An Y-for-Ga substitution (Y_Ga) in zinc-blende gallium antimonide (neutral, Y relaxed off-center, resembling a vacancy-interstitial pair) was studied in DFT (r2SCAN), where its Y off-site displacement Δr equals 2.26 Å.